Calculations on NaB₁₅ (space group Imma) with HSE06+D3 yield a calculated energy gap of 0.45 eV.